DFT results

compound	case	functional	remark	result
pristine Cu(111)	reaction HfCp2Me2 → Hf(C5H5)2Me* + Me* (HfCp2Me2 = bis(cyclopentadienyl)dimethylhafnium) at a full inhibitor layer of 3-hexyne (bound by hexyne → C6H9* + ½ H2; 2.7 per nm²), 1.48 nm² cell, gas at 10 Pa	transition-state theory on rev-vdW-DF2//r2SCAN+rVV10	not checked against measurements; a product has no bond to the surface, and might desorb; from a constrained structure, not a true saddle; the inhibitors move aside, over an unknown barrier; with estimated vibrations	log10 of the reverse rate constant in s⁻¹ at 250 °C 11.6
pristine W(110)	reaction [C8H17S]* + MoCl5 → Cl* + [C8H17S]MoCl4 at a full inhibitor layer of 1-octanethiol (bound by OctSH → C8H17S* + ½ H2; 6.1 per nm²), 1.48 nm² cell, gas at 10 Pa	transition-state theory on rev-vdW-DF2//r2SCAN+rVV10	not checked against measurements; a higher saddle may lie on the way; from a constrained structure, not a true saddle; other bonds change too; the top may be a constrained point on the way into the layer; with estimated vibrations	log10 of the reverse rate constant in s⁻¹ at 400 °C 2.0
amorphous HfO2 surface with an OH density of 6.7 nm⁻²	reaction O-H* + Hf(NMe2)4 → O-Hf(NMe2)3* + HNMe2 (Hf(NMe2)4 = tetrakis(dimethylamido)hafnium) at a full inhibitor layer of imidazole (bound by imidazole + OH* → C3H3N2* + H2O; 3.3 per nm²), 1.19 nm² cell, gas at 10 Pa	transition-state theory on ωB97M-V//r2SCAN+rVV10	not checked against measurements; one patch of a glass that a learned potential made; with estimated vibrations	log10 of the reverse rate constant in s⁻¹ at 250 °C 9.9; log10 of the fraction of impinging molecules that react at 250 °C 0.0
bare cubic TaN(100), distorted	reaction Hf(NMe2)4 → C8H23HfN4* + H* (by C-H scission, on the surface's metal atoms; Hf(NMe2)4 = tetrakis(dimethylamido)hafnium) at a full inhibitor layer of aniline (bound by aniline → C6H6N* + ½ H2; 3.9 per nm²), 1.54 nm² cell, gas at 10 Pa	transition-state theory on optB88-vdW//r2SCAN+rVV10	not checked against measurements; a product has no bond to the surface, and might desorb; from a constrained structure, not a true saddle; its electronic state is in doubt; the ideal slab's distortion is peculiar to this cell; with estimated vibrations	log10 of the reverse rate constant in s⁻¹ at 250 °C -7.1
pristine Mo(110)	reaction MoO2Cl2 → MoO2Cl2* (between the inhibitors) at a full inhibitor layer of octylphosphonic acid (bound by OctPO3H2 → PC8H18O3* + ½ H2; 5.9 per nm²), less one molecule per cell,, 1.54 nm² cell, gas at 10 Pa	transition-state theory on r2SCAN+rVV10	not checked against measurements; a product has no bond to the surface, and might desorb; from a constrained structure, not a true saddle; other bonds change too; the reference layer relaxed to a lower form; the top may be a constrained point on the way into the layer; with estimated vibrations	log10 of the reverse rate constant in s⁻¹ at 400 °C -9.9
bare tetragonal W2N(001), of the β-Mo2N type	reaction Ru(tmm)(CO)3 → C7H5O3Ru* + H* (by C-H scission, on the surface's metal atoms; Ru(tmm)(CO)3 = tricarbonyl(trimethylenemethane)ruthenium), 1.46 nm² cell, gas at 10 Pa	transition-state theory on r2SCAN+rVV10	this method missed its lab check on sticking probabilities; its electronic state is in doubt; the slab has a lower form	log10 of the reverse rate constant in s⁻¹ at 250 °C 4.3
clean (100) surface of TiN	reaction Mo(CO)6 → Mo(CO)5* + CO* at a full inhibitor layer of acetylacetone (enol) (bound by Hacac → C5H7O2* + ½ H2; 3.4 per nm²), 1.78 nm² cell, gas at 10 Pa	transition-state theory on rev-vdW-DF2//r2SCAN+rVV10	not checked against measurements; with estimated vibrations	log10 of the reverse rate constant in s⁻¹ at 250 °C 11.5
pristine Pt(111)	reaction C2H3O2* + H2O → AcOH + OH* at a full inhibitor layer of acetic acid (bound by AcOH → C2H3O2* + ½ H2; 7.2 per nm²), 1.67 nm² cell, gas at 10 Pa	transition-state theory on r2SCAN+rVV10	this method missed its lab check on layers' densities and losses; a higher saddle may lie on the way	log10 of the reverse rate constant in s⁻¹ at 250 °C 7.4; log10 of the fraction of impinging molecules that react at 250 °C -7.0
amorphous SiO2 with 4.1 OH per nm²	reaction O-[C3H9Si]* + Ni(dmap)2 → O-Ni(dmap)* + [C3H9Si]dmap (Ni(dmap)2 = bis(1-dimethylamino-2-propoxo)nickel) at a full inhibitor layer of (dimethylamino)trimethylsilane (bound by SiMe3(NMe2) + H* → SiC3H9* + C2H7N; 2.8 per nm²), 1.45 nm² cell, gas at 10 Pa	transition-state theory on HSE06-D3(BJ)//r2SCAN+rVV10	not checked against measurements; a higher saddle may lie on the way; one patch of a glass that a learned potential made; the slab has a lower form; with estimated vibrations	log10 of the reverse rate constant in s⁻¹ at 250 °C 5.4; log10 of the fraction of impinging molecules that react at 250 °C -30.2
disordered RuO2/Ru(0001) with 3.8 OH nm⁻², a stand-in for ruthenium's native oxide	reaction O-H* + HfCpCl3 → O-HfCl3* + CpH (HfCpCl3 = trichloro(cyclopentadienyl)hafnium), 1.57 nm² cell, gas at 10 Pa	transition-state theory on rev-vdW-DF2//r2SCAN+rVV10	this method missed its lab check on sticking probabilities; a structure isn't fully relaxed; its electronic state is in doubt; one patch of a glass that a learned potential made	log10 of the reverse rate constant in s⁻¹ at 250 °C 8.9; log10 of the fraction of impinging molecules that react at 250 °C -0.2
pristine Ru(10-10)	reaction Ru(EtCp)2 → C14H17Ru* + H* (by C-H scission; Ru(EtCp)2 = bis(ethylcyclopentadienyl)ruthenium) at a full inhibitor layer of aniline (bound by aniline → C6H6N* + ½ H2; 3.3 per nm²), less one molecule per cell,, 0.92 nm² cell, gas at 10 Pa	transition-state theory on r2SCAN+rVV10	not checked against measurements; r2SCAN+rVV10's magnetism here may be an artefact; with estimated vibrations	log10 of the reverse rate constant in s⁻¹ at 250 °C 7.1; log10 of the fraction of impinging molecules that react at 250 °C 0.0
amorphous Ta2O5 with 4.7 OH per nm², carrying the product of O-H* + RuCp2 → O-Ru(C5H5)* + CpH	reaction Ru(C5H5)* + H2 → RuH(C5H5)* + H* (with that H on an atom that held the fragment), 1.27 nm² cell, gas at 10 Pa	transition-state theory on rev-vdW-DF2//r2SCAN+rVV10	not checked against measurements; one patch of a glass that a learned potential made; the slab has a lower form	log10 of the reverse rate constant in s⁻¹ at 250 °C 6.5
amorphous Si3N4 with 4.3 NH2 and 4.3 NH per nm², carrying the product of N-H* + MoCp2H2 → N-MoH2(C5H5)* + CpH	reaction MoH2(C5H5)* + H2 → MoH3(C5H5)* + H* (with that H on an atom that held the fragment), 1.16 nm² cell, gas at 10 Pa	transition-state theory on optB88-vdW//r2SCAN+rVV10	not checked against measurements; its edge-sharing tetrahedra may be unusually reactive; one patch of a glass that a learned potential made; the slab has a lower form	log10 of the reverse rate constant in s⁻¹ at 250 °C 8.0
amorphous Al2O3 surface with an OH density of 7.2 nm⁻²	reaction O-H* + ZnEt2 → O-ZnEt* + C2H6 (ZnEt2 = diethylzinc) at a full inhibitor layer of aniline (bound by aniline + OH* → C6H6N* + H2O; 4.5 per nm²), less one molecule per cell,, 1.11 nm² cell, gas at 10 Pa	transition-state theory on HSE06-D3(BJ)//r2SCAN+rVV10	not checked against measurements; one patch of a glass that a learned potential made; the slab has a lower form; with estimated vibrations	log10 of the reverse rate constant in s⁻¹ at 250 °C -3.5; log10 of the fraction of impinging molecules that react at 250 °C -8.9
bare CoSi2(111) slab with a Si-Co-Si top trilayer	reaction HfCl4 → HfCl3* + Cl* at a full inhibitor layer of (dimethylamino)trimethylsilane (bound by SiMe3(NMe2) → SiC5H14N* + H*; 2.7 per nm²), less one molecule per cell,, 1.10 nm² cell, gas at 10 Pa	transition-state theory on rev-vdW-DF2//r2SCAN+rVV10	not checked against measurements; from a constrained structure, not a true saddle; the top may be a constrained point on the way into the layer; with estimated vibrations	log10 of the reverse rate constant in s⁻¹ at 250 °C 9.3; log10 of the site-normalized forward reaction rate in s⁻¹ at 250 °C, treating the reaction as irreversible 2.9
wurtzite-phase ZnO(0001) hydroxylated to a coverage of 5.6 bridge-bonded OH per nm²	reaction Hf(NMe2)4 → Hf(NMe2)3* + NMe2* (Hf(NMe2)4 = tetrakis(dimethylamido)hafnium) at a full inhibitor layer of (dimethylamino)trimethylsilane (bound by SiMe3(NMe2) + H* → SiC3H9* + C2H7N; 2.8 per nm²), 1.44 nm² cell, gas at 10 Pa	transition-state theory on optB88-vdW//r2SCAN+rVV10	not checked against measurements; an unconfirmed saddle; in the adsorbed product the ligand only bridges to the surface; the polar slab has an unscreened field; with estimated vibrations	log10 of the reverse rate constant in s⁻¹ at 250 °C 4.2
native oxide of molybdenum, modeled as amorphous MoO3 with 4.1 OH per nm²	reaction MoCl5 → MoCl4* + Cl* at a full inhibitor layer of acetic acid (bound by AcOH + OH* → C2H3O2* + H2O; 4.1 per nm²), 1.46 nm² cell, gas at 10 Pa	transition-state theory on HSE06-D3(BJ)//r2SCAN+rVV10	not checked against measurements; a product has no bond to the surface, and might desorb; a structure isn't fully relaxed; from a constrained structure, not a true saddle; its electronic state is in doubt; may be too low, as electrons probably enter the slab's coarsely sampled conduction band; one patch of a glass that a learned potential made; the reference layer relaxed to a lower form; the top may be a constrained point on the way into the layer; with estimated vibrations	log10 of the reverse rate constant in s⁻¹ at 400 °C 7.0
pristine Rh(111)	reaction Ru(EtCp)2 → C14H17Ru* + H* (by C-H scission; Ru(EtCp)2 = bis(ethylcyclopentadienyl)ruthenium) at a full inhibitor layer of (dimethylamino)trimethylsilane (bound by SiMe3(NMe2) → SiC5H14N* + ½ H2; 2.0 per nm²), less one molecule per cell,, 0.99 nm² cell, gas at 10 Pa	transition-state theory on r2SCAN+rVV10	not checked against measurements; r2SCAN+rVV10's magnetism here may be an artefact; with estimated vibrations	log10 of the reverse rate constant in s⁻¹ at 250 °C 5.7; log10 of the fraction of impinging molecules that react at 250 °C -0.1
pristine Co(0001)	reaction C4H9S* + H2 → BuSH + H* at a full inhibitor layer of butanethiol (bound by BuSH → C4H9S* + ½ H2; 6.1 per nm²), 1.47 nm² cell, gas at 10 Pa	transition-state theory on rev-vdW-DF2//r2SCAN+rVV10	r2SCAN+rVV10 missed its lab check on layers' densities and losses; a higher saddle may lie on the way; a lower path may exist; the saddle may be that of another motion	log10 of the reverse rate constant in s⁻¹ at 250 °C 8.2; log10 of the fraction of impinging molecules that react at 250 °C -13.3
AlN(0001) surface (3/4 ML NH2 + 1/4 ML NH3 atop Al) bearing N-MoO2Br* formed from N-H* and MoO2Br2 with release of HBr	reaction MoO2Br* + H2 → MoHO2* + HBr, 1.00 nm² cell, gas at 10 Pa	transition-state theory on HSE06-D3(BJ)//r2SCAN+rVV10	not checked against measurements; an unconfirmed saddle; the adsorbed by-product has given its proton to another atom; the polar slab has an unscreened field; the precursor's own reaction is doubtful; with estimated vibrations	log10 of the reverse rate constant in s⁻¹ at 250 °C 11.1
monoclinic ZrO2(-111), hydroxylated (4.5 bridging OH per nm²)	reaction Ru(acac)2(CO)2 → Ru(acac)(CO)2* + acac* (Ru(acac)2(CO)2 = bis(acetylacetonato)dicarbonylruthenium), 1.33 nm² cell, gas at 10 Pa	transition-state theory on ωB97M-V//r2SCAN+rVV10	r2SCAN+rVV10 missed its lab check on sticking probabilities; a higher saddle may lie on the way	log10 of the reverse rate constant in s⁻¹ at 250 °C -0.8